Simulation summary

Within HSE06 hybrid DFT, Nb4Co4Ga2SbAs (space group I-4) is found to have a ΔE_mix vs. I-42d Nb2Co2GaSb and I-42d Nb2Co2GaAs of 9.648 meV per atom.